Within DFT-r2SCAN, Na$_{2}$InGaTe$_{4}$ in I$\bar{4}$ is found to have a magnetic moment of 0.0 Bohr magnetons per atom.
LaGd$_{2}$FeC in Pnma was studied in DFT-PBE, where its largest site-resolved magnetic moment equals 6.94 μB, its saturation magnetization equals 1.47 T and its absolute DOS spin polarization at E$_{F}$ equals 25 %.
Ba$_{2}$ScOsO$_{6}$ in R$\bar{3}$m was studied in DFT-r2SCAN, where its largest site-resolved magnetic moment equals 1.15 μB and its saturation magnetization equals 0.00 T.
NbI$_{4}$ in Cc was studied in DFT-r2SCAN, where its ρ equals 5.25 g/cm^3, its ΔE vs. competing phases equals 51 meV/atom and its energy of cohesion equals 2.83 eV/atom. In the lab, NbI4 (α, Cmc21) shows a density of 5.64 g/cm³ (X-ray density).
VClF$_{2}$ in Ima2 was studied in r2SCAN+U, where its largest site-resolved magnetic moment equals 1.51 μB, its saturation magnetization equals 0.00 T and its energy by which FM order is favored over the best competing order equals -1.4 meV per magnetic atom.
Within DFT-r2SCAN, SiO2 in P21 is found to have a heat of formation of -3.0 eV/atom. Experimentally, SiO2 (crII) has a formation enthalpy of -910.7 kJ/mol (298.15 K).
KCo$_{2}$Te$_{2}$ in Cmmm was studied in r2SCAN+rVV10, where its atomic volume equals 25 Å³/atom.
Within r2SCAN+U, Ca$_{2}$Cr$_{2}$O$_{5}$ in Ima2 is found to have a ρ of 3.98 g/cm^3.
ScHS in P63/mmc was studied in DD-RSH-CAM, where its theoretical bandgap energy equals 1.9 eV.
Within DFT-PBE, Li$_{5}$BrCl$_{4}$ in R$\bar{3}$m is found to have a ρ of 2.39 g/cm^3, a ΔE vs. competing phases of 33 meV/atom and an energy of cohesion of 3.30 eV/atom.
tetragonal K1 Mn1 O4 in I-42m was studied in DFT-PBE, where its magnetic moment equals 0.0 Bohr magnetons per atom.
Within DFT-PBE, Ag$_{2}$MnTe$_{2}$ in Ibam is found to have an atomic volume of 23 Å³/atom.